First-principles data

C on N's site next to a vacancy of N in BN [F-43m] (charge 0, Cs symmetry) was studied in DFT (r2SCAN), where its mean distance from C to 3 B neighbours (for the defect's C) equals 1.537 Å and its net spin moment equals 0 μB.